FeAs₃O₉ [Cc] by r²SCAN+U → largest spin moment within a sphere 4.06 μB, mean spin splitting in the top 1 eV of filled states 0.024 eV, mean spin splitting in the bottom 1 eV of empty states 0.021 eV, best other order less best altermagnet 0.3 meV per magnetic atom
MnWY₂Si₂C [Cm] by r²SCAN → largest spin moment within a sphere 2.16 μB
Ti5Co4Ir [P4/mmm] by r²SCAN → largest spin moment within a sphere 1.51 μB
Cr2RhN [P-6m2] by r²SCAN → largest spin moment within a sphere 2.12 μB, best other order less best altermagnet -264 meV per magnetic atom
Mn₂₄Ta₅ [I-43m] by r²SCAN → largest spin moment within a sphere 3.36 μB, mean spin splitting in the top 1 eV of filled states 0.030 eV, mean spin splitting in the bottom 1 eV of empty states 0.029 eV, largest spin polarisation of a current 25 %, best other order less best altermagnet 23 meV per magnetic atom
TaCo₂S₃ [P2₁/m] by r²SCAN+rVV10 → largest spin moment within a sphere 1.73 μB
Co₂La₅Te₂ [Cmcm] by r²SCAN+rVV10 → largest spin moment within a sphere 1.59 μB
Ni₂CeAs₂ [P4/nmm] by r²SCAN → largest spin moment within a sphere 0.87 μB